DFT results

Q: What does GGA-PBE give for Tb4Co7Ge6 in Im-3m?
A: The density is 9.11 g/cm³ and the states at Fermi level is 0.74 per eV per atom.

Q: What does r²SCAN give for ordered InSb0.25As0.75 in Pmm2, orthorhombic?
A: The density is 5.56 g/cm³, the energy above competing phases is 15 meV/atom, the cohesive energy is 2.93 eV/atom and the states at Fermi level is 0.00 per eV per atom.

Q: What does r2SCAN+D4 give for TaTe2Br6 in P-1?
A: The density is 5.01 g/cm³ and the energy above competing phases is 9 meV/atom.

Task: estimate the r2SCAN+rVV10 result for SrYCuTe3 in Cmcm, orthorhombic.
Answer: density 5.87 g/cm³, energy above competing phases -21 meV/atom and cohesive energy 4.41 eV/atom

Q: What does r²SCAN give for BaSrCuNbO6 in F-43m, cubic?
A: The density is 6.26 g/cm³ and the cohesive energy is 5.66 eV/atom.

Task: estimate the GGA-PBE result for Cs5CrS4 in P42/nmc, tetragonal.
Answer: density 3.36 g/cm³, energy above competing phases 63 meV/atom and cohesive energy 2.92 eV/atom

Q: What does r²SCAN give for AgAsSe2 in Cc, monoclinic?
A: The density is 5.93 g/cm³, the energy above competing phases is 24 meV/atom and the cohesive energy is 2.83 eV/atom.

Task: estimate the r2SCAN+rVV10 result for Rb3YCl6 in P42/m, tetragonal.
Answer: density 3.08 g/cm³ and cohesive energy 4.00 eV/atom

Q: What does r2SCAN+rVV10 give for KCrCl3 in Pnma?
A: The density is 2.81 g/cm³, the energy above competing phases is -10 meV/atom, the cohesive energy is 3.54 eV/atom and the states at Fermi level is 0.17 per eV per atom.

Task: estimate the r²SCAN result for K2Cd3Pb in P63/mmc, hexagonal.
Answer: density 5.69 g/cm³, energy above competing phases 60 meV/atom, cohesive energy 1.44 eV/atom and states at Fermi level 0.57 per eV per atom

Q: What does r2SCAN+rVV10 give for CsSnBr3 in Pbam, orthorhombic?
A: The density is 4.23 g/cm³ and the cohesive energy is 3.08 eV/atom.

Q: What does GGA-PBE give for GdRh2Si2 in I4/mmm?
A: The density is 8.35 g/cm³, the energy above competing phases is -88 meV/atom, the cohesive energy is 5.96 eV/atom and the states at Fermi level is 0.35 per eV per atom.

Experimentally, Na3AlH6 (P21/c) has a density of 1.45 g/cm³.
Q: What does r²SCAN give for Na3AlH6 in Fm-3m?
A: The density is 1.49 g/cm³, the energy above competing phases is 34 meV/atom and the cohesive energy is 2.31 eV/atom.

Q: What does r2SCAN+U give for CrVOF3 in P1?
A: The density is 4.09 g/cm³ and the energy above competing phases is 102 meV/atom.

Task: estimate the r²SCAN result for Mn2Ni2GeAs in P-4m2, tetragonal.
Answer: density 7.13 g/cm³, energy above competing phases 30 meV/atom, cohesive energy 4.09 eV/atom and states at Fermi level 0.38 per eV per atom

Q: What does r²SCAN give for PdPO4 in C2/c, monoclinic?
A: The density is 4.89 g/cm³, the energy above competing phases is 14 meV/atom and the cohesive energy is 4.64 eV/atom.

Q: What does GGA-PBE give for Cs4SrMnTe4 in I222, orthorhombic?
A: The density is 3.97 g/cm³, the energy above competing phases is 50 meV/atom and the cohesive energy is 2.82 eV/atom.

Task: estimate the r²SCAN result for SrMg3TiN4 in Cm, monoclinic.
Answer: density 3.64 g/cm³, energy above competing phases 35 meV/atom and cohesive energy 4.65 eV/atom

When BaHgGeSe4 (orthorhombic, Ama2) is measured, the density is 5.812 g/cm³ (153 K, X-ray density).
Q: What does GGA-PBE give for BaHgGeSe4 in I-4, tetragonal?
A: The density is 5.54 g/cm³, the energy above competing phases is 11 meV/atom and the cohesive energy is 3.14 eV/atom.

Task: estimate the r²SCAN result for Mg3WN4 in Pmn21, orthorhombic.
Answer: density 5.05 g/cm³, energy above competing phases -153 meV/atom and cohesive energy 5.11 eV/atom

Q: What does r²SCAN give for TlCuF3 in Pm-3m, cubic?
A: The density is 7.89 g/cm³, the energy above competing phases is 39 meV/atom, the cohesive energy is 3.59 eV/atom and the states at Fermi level is 0.21 per eV per atom.

Task: estimate the r2SCAN+rVV10 result for Ba4PtN2 in P2/m, monoclinic.
Answer: density 6.26 g/cm³, cohesive energy 4.17 eV/atom and states at Fermi level 0.077 per eV per atom

Task: estimate the r²SCAN result for double perovskite Ba2YSbO6 in Fm-3m, cubic.
Answer: density 6.44 g/cm³, energy above competing phases -110 meV/atom and cohesive energy 5.73 eV/atom

Task: estimate the r2SCAN+D4 result for SiHIF2 in P-1, triclinic.
Answer: density 3.03 g/cm³ and energy above competing phases 33 meV/atom

Task: estimate the r²SCAN result for AcAl2Ge2 in P-3m1, trigonal.
Answer: density 5.96 g/cm³, cohesive energy 4.20 eV/atom and states at Fermi level 0.33 per eV per atom

Task: estimate the r2SCAN+rVV10 result for Na2TeCl6 in R-3, rhombohedral.
Answer: density 2.72 g/cm³, energy above competing phases 7 meV/atom and cohesive energy 2.80 eV/atom

Task: estimate the r²SCAN result for LiNbWO6 in P-421m.
Answer: density 6.20 g/cm³, energy above competing phases 4 meV/atom and cohesive energy 6.25 eV/atom

Q: What does r²SCAN give for Ni4O5 in I4/m, tetragonal?
A: The density is 6.11 g/cm³, the cohesive energy is 4.68 eV/atom and the states at Fermi level is 0.433 per eV per atom.

Experimentally, Ca3Al (amorphous) has a density of 1.8 g/cm³.
Task: estimate the GGA-PBE result for Ca3Al in Cmcm, orthorhombic.
Answer: density 1.76 g/cm³, cohesive energy 2.39 eV/atom and states at Fermi level 0.96 per eV per atom

Q: What does r²SCAN give for MnNi3N in Pm-3m, cubic?
A: The density is 7.66 g/cm³, the energy above competing phases is 96 meV/atom, the cohesive energy is 4.54 eV/atom and the states at Fermi level is 0.73 per eV per atom.

Task: estimate the r²SCAN result for RbSb2O3I in R3m, rhombohedral.
Answer: density 4.46 g/cm³, energy above competing phases 13 meV/atom and cohesive energy 3.72 eV/atom

Q: What does r²SCAN give for Pd3Sb in I4/mmm, tetragonal?
A: The density is 11.28 g/cm³, the energy above competing phases is 54 meV/atom, the cohesive energy is 4.08 eV/atom and the states at Fermi level is 0.62 per eV per atom.